rev-vdW-DF2 predicts that Ti on Mo's site beside a vacancy of S in free-standing monolayer 2H-MoS2 (remark: not checked against measurements) has a formation energy when neutral (from hcp Ti, bcc Mo and α-S) of 2.36 eV.